formula	space group	theory	estimated lowest Eu²⁺ 4f→5d absorption energy [eV]
SrHf(BO₃)₂	R3̄, no. 148	r2SCAN+U ΔSCF, scaled to measurement	3.14